First-principles data

At the r2SCAN on HSE06 geometries level, interstitial C next to interstitial F in 4H-SiC [P63mc] (4H polytype, charge -2, spin 1/2, about Cs symmetry, nucleus: C with 4 Si at 1.86 to 1.95 Å, 2.74 Å from the atom with the most spin, mean of 2 alike) (remark: in a test radical the isotropic part was over 25% off the all-electron value) shows a ¹³C isotropic hyperfine parameter a_iso of 12.3 MHz and a dipolar part of the ¹³C hyperfine interaction, (A∥ − A_iso)/2 of 1.54 MHz.

According to DD-PBE0 on HSE06 geometries, the H_i–V_C center in cubic carbon [Fd-3m] (charge -2, spin 1/2, about Cs symmetry, nucleus: C with 4 C at 1.53 to 1.55 Å, 2.43 Å from the atom with the most spin, mean of 4 alike) has a ¹³C isotropic hyperfine parameter a_iso of 20.1 MHz, a dipolar part of the ¹³C hyperfine interaction, (A∥ − A_iso)/2 of 2.62 MHz and a site spin magnetisation (Voronoi-cell integration) of 0.020 electrons.